Computed values

Mg2CdZn3O6 (space group P3m1, No. 156); DFT-PBE; lattice constant a: 3.337 Å; lattice constant c: 16.16 Å
Hf2TiCN2 (space group Imm2, No. 44); DFT-PBE; lattice constant a: 3.178 Å; lattice constant b: 4.510 Å; lattice constant c: 9.529 Å
In2AlGaO6 (space group R3, No. 146), Zn replacing In (Zn_{In}) (site 2 of 2), 25% Zn substitution; DFT-PBEsol; lattice constant a: 5.164 Å; lattice constant c: 13.56 Å; mean distance from the doped site to its 6 nearest neighbours: 2.113 Å; change in volume per atom: -1.974 %
MnSSe (space group P2/m, No. 10); rev-vdW-DF2; lattice constant a: 5.635 Å; lattice constant b: 3.346 Å; lattice constant c: 5.885 Å; density: 4.968 g/cm³; mean distance to the nearest neighbour: 2.365 Å; β of the conventional cell: 90.57 °
ordered Ge1.5Si1.5N4 (space group R3, No. 146), Al replacing Si (Al_{Si}), on 1 of 6 sublattice sites; DFT-PBE; lattice constant a: 9.479 Å; lattice constant c: 5.823 Å; mean distance from the doped site to its 4 nearest neighbours: 1.890 Å; change in volume per atom: 1.549 %
ordered Ga0.5Al0.5N (space group P3m1, No. 156), B replacing Ga (B_{Ga}), on 1 of 9 sublattice sites; DFT-PBE; lattice constant a: 3.137 Å; lattice constant c: 5.082 Å; mean distance from the doped site to its 4 nearest neighbours: 1.663 Å; change in volume per atom: -3.312 %
LiNiGa2 (space group Fm-3m, No. 225), Cu replacing Ni (Cu_{Ni}), on 1 of 8 sublattice sites; DFT-r2SCAN; lattice constant a: 5.856 Å; mean distance from the doped site to its 8 nearest neighbours: 2.585 Å; change in volume per atom: 0.956 %
In2AlGaSSe3 (space group P3m1, No. 156); PBE+D3(BJ); lattice constant a: 3.832 Å; lattice constant c: 16.39 Å